Crystal  Symmetry  Functional  Result
LiCu3S2  Ibam  r²SCAN shifted to the HSE06 gap  refractive index extrapolated to infinite wavelength 2.43; optical dielectric constant 5.90; refractive index at a wavelength of 589 nm 2.64; long-wavelength Δn 0.159; optical birefringence at 589 nm 0.232; energy at which direct absorption first reaches 1 per micrometre 2.38 eV
orthorhombic TaSe5  Cmcm  r²SCAN+rVV10  average atomic basin volume of tantalum from Bader analysis 12.8 Å3; average atomic basin volume of selenium from Bader analysis 26.9 Å3
rhombohedral Ta4Nb3  R-3m  DFT-r2SCAN  average Bader charge of Ta -0.12 e; average Bader charge of Nb 0.17 e
orthorhombic Ti2AgN  Pmmn  DFT-r2SCAN  NN Ti–N separation 2.04 Å; NN Ti–Ag separation 2.85 Å
rhombohedral Th3NpN6  R-3  DFT-r2SCAN  Np 5f orbital occupancy per atom 3.8; band center ε_5f − E_VBM of occupied Np states -1.03 eV; N 2p orbital occupancy per atom 3.8; band center ε_2p − E_VBM of occupied N states -1.84 eV
tetragonal Sn3Te  P4/mmm  r²SCAN+rVV10  shear modulus G 29.4 GPa; modulus of elasticity in tension 74.2 GPa; Poisson ratio (ν) 0.26; crystallographic density Dx 6.81 g cm⁻³; bulk modulus 51.8 GPa; universal anisotropy factor AU 2.9
orthorhombic NiSe5  Cmmm  DFT-HSE06  largest absolute integrated magnetization in any Ni atomic sphere 1.20 μB
tetragonal CrRh5As  P4/mmm  DFT-r2SCAN  density of states at the Fermi energy 0.79 per eV per atom
orthorhombic NbRh  Amm2  DFT-r2SCAN  density of states at the Fermi energy 0.60 per eV per atom
trigonal La6CoSn2S14  P3  DFT-r2SCAN  absolute difference between majority- and minority-spin VBM energies 0.00 eV; energy separation between the spin-up and spin-down conduction band minima 0.87 eV
ZrTi2N  Cmmm  DFT-r2SCAN  second-order elastic constant C11 301 GPa; second-order elastic constant C12 87.2 GPa; second-order elastic constant C13 68.6 GPa; second-order elastic constant C22 280 GPa; second-order elastic constant C23 54.8 GPa; second-order elastic constant C33 334 GPa
orthorhombic BaCuMnTe3  Cmcm  r²SCAN+rVV10  E_f -0.88 eV atom⁻¹